rhombohedral LuYSc₂O₆ (No. 155); DFT-r2SCAN; E_form: -3.8 eV/atom
orthorhombic LaLuAl₂O₆ (No. 51); HSE06@PBE; calculated smallest valence-to-conduction band gap at the same k-point: 6.141 eV